Calculated properties

1. wurtzite aluminum arsenide in P6$_3$mc, neutral antisite arsenic on the aluminum sublattice, Al-rich limit, 36-atom supercell: LDA energy of formation 3.16 eV
2. Ni2GeSi in P21/m, (001) surface, 11.3 Å film: LDA average DOS within approximately ±0.2 eV of the Fermi level 0.439 states/eV per atom
3. HgCd in R-3m, (11-20) surface, 14.2 Å film: PBEsol average DOS within approximately ±0.2 eV of the Fermi level 0.385 states/eV per atom
4. InSbSe$_2$Te, tin-for-antimony substitution in a sheet, doped with 14.3% tin: HSEsol (remark: doubtful: the k-mesh, or the interpolation on it, may be too coarse) cell spin magnetic moment 1 μB, maximum atom-resolved spin moment 0.165 μB